Computed values

| Compound | Space group | Case | Theory | Remark | Result |
|---|---|---|---|---|---|
| monoclinic HfO2 | P21/c | Nb on Hf's site next to a vacancy of O, charge -2, spin 1/2, on the O site with 4 Hf at a mean 2.20 Å, about C1 symmetry, nucleus: Hf with 6 O at 2.10 to 2.22 Å, 3.09 Å from the atom with the most spin | PBEsol on HSE06 geometries | hardly checked against measurements for such a metal; the isotropic part lacks core polarization | ¹⁷⁷Hf isotropic hyperfine parameter a_iso 21.4 MHz; ¹⁷⁷Hf anisotropic hyperfine parameter b (A∥ = a + 2b) -2.27 MHz |
| an O vacancy with added 2 H near the interface of monoclinic HfO2(001) on amorphous SiO2 | - | 0.2 Å into the monoclinic HfO2 from interface 1 | DFT-HSE06 | one site in one model | net spin magnetic moment in charge state +1 1 μ_B; Hirshfeld spin moment of the Hf atom carrying the most spin, charge state +1 0.32 μ_B |
| hydroxylated α-Al2O3(0001), with 15.3 bridging OH per nm² | - | one impact of a neutral 25 eV Ar atom, incident along the normal, aimed at a point 0.1 Å from the highest Al atom, on a line that passes 1.63 Å from H 0.8 Å above the top and 1.67 Å from H 0.8 Å above the top, slab at 0 K, depths below the host's highest atom, negative above it | r²SCAN molecular dynamics | the total energy wasn't well conserved; one trajectory, not a mean | ΔPE at 181.5 fs 6.88 eV |
| a single Ta adatom on Ti(0001) under 1.5% of biaxial compression | - | - | r²SCAN+rVV10 | this method missed its lab check on metal adatoms; functionals disagree on its spin | adsorption energy referenced to the isolated gas-phase atom (negative if bound) -6.124 eV |
| HfZrO4 | Pc | Al on Zr's site next to Ta on Hf's site, polar orthorhombic phase, Hf and Zr in alternate (001) planes, charge +1, spin 1/2, about C1 symmetry, nucleus: Zr with 7 O at 2.04 to 2.48 Å, 2.48 Å from the atom with the most spin | PBEsol on HSE06 geometries | hardly checked against measurements for such a metal; a lower, rearranged state exists; the isotropic part lacks core polarization | anisotropic component (A∥ − A_iso)/2 of the ⁹¹Zr hyperfine tensor -0.43 MHz |
| germanium (100)-(2×1) with a single hydrogen on each dimer atom, after 4.7 H per nm² are replaced by fluorine | - | lateral cell area of 1.28 nm² | HSE06//r²SCAN+rVV10 | r2SCAN+rVV10 missed its lab check on level shifts | energy of the highest occupied electronic state in the slab's upper half, with the vacuum level at zero -6.92 eV; LUMO energy of the top half of the slab with respect to the vacuum level -5.20 eV |
| Pca2₁ Hf0.5Zr0.5O2 with 12.5% Ti on the cation sites | - | (001)-oriented film, ε = -2% (biaxial), one Hf14Zr14Ti4O64 special quasirandom structure, monodomain, x1 along the long cell axis, x3 along P referenced to fluorite | DFT-PBEsol | not checked against measurements | elastic tensor component C44 85 GPa; elastic tensor component C55 94 GPa; elastic tensor component C66 141 GPa |
| first transition state in the aqueous cleavage of the Si-O bond of Si(OH)3-OGe(OH)3 (a cluster model of SiGe's oxide) by H3PO4 with H3O⁺ | - | 3 further explicit waters, etchant at 1 mol/L, its parts already together, associative path; at this point: Si-O forms | B3LYP-D4/C-PCM | - | d(Si–O) for the bond to the leaving group 1.646 Å; imaginary frequency (absolute value) 99 cm^-1; d(Si–O) of the forming bond 2.168 Å; angle of the bond being formed to the leaving-group bond 83 ° |